Computed values

## α-quartz SiO2(0001) after exchange of 3.5 O/nm² for F at a F:O ratio of 2:1, starting from the bare siloxane termination, 1.44 nm² slab cell
r2SCAN+rVV10 results
remark: a rebuilt layer, which a real surface needn't reach
mean atoms-in-molecules (AIM) charge by Bader partitioning for added F with Si coordination number 1: -0.86 e
d(F-Si), mean for added F bonded to 1 Si: 1.567 Å